Compound, Space group, System, Functional, Remark, Result
V₆FeGe, Pm-3, -, "r²SCAN, for the best-conducting or the mean polarisation", above a zero of ε1 at 0.69 eV that is too damped to count, lowest plasmon energy ħω_p (highest-conductivity or averaged polarization) 20.39 eV
MgHgS₂, P-4m2, "temperature: 300, mass of: Hg, mass: 65.4", "Boltzmann equation in r²SCAN, with Hg's mass set to 65.4", -, "orientation-averaged phonon thermal conductivity at 300 K from the Boltzmann transport equation using r²SCAN and a modified mass for one element 3.19 W/(m·K); phonon thermal conductivity κ_ph in the highest-κ direction at 300 K, from the Boltzmann equation with r2SCAN and a modified mass for one element 3.63 W/(m·K); r2SCAN BTE phonon thermal conductivity κ_ph in the direction of poorest heat conduction at 300 K, with one element assigned a different mass 2.31 W/(m·K); ratio of maximum to minimum directional lattice thermal conductivity at 300 K from the Boltzmann transport equation with r2SCAN and an altered atomic mass for one element 1.57; orientationally averaged lattice thermal conductivity κ_l at 300 K with monoisotopic elements and mass substitution on one species (Peierls–Boltzmann equation, r2SCAN) 3.23 W/(m·K); r²SCAN BTE mode-averaged phonon linewidth normalized by frequency at 300 K with mass substitution on one element 5.30 %"